Computed values

HfNb2GeO8 in No. 8
functional: DFT-PBE
calculated E_g^dir: 1.761 eV

ordered InP0.5As0.5 in No. 156
functional: PBE+D3
E_form: -0.25 eV atom⁻¹

MnFe6Pt2Pd in No. 99
functional: DFT-PBEsol
E_form: -0.04 eV atom⁻¹

cubic perovskite CsCdF3 in Pm-3m
functional: SCAN
E_form: -2.72 eV atom⁻¹